{"compound": "Cd6SeTe5", "space_group": "P-4m2", "method": "Stillinger-Weber (force field)", "modulus of rigidity (Hill average) [GPa]": 21.23, "E_Hill [GPa]": 54.91, "C11 [GPa]": 74.51, "C12 [GPa]": 24.91, "C13 [GPa]": 33.21, "C33 [GPa]": 66.62}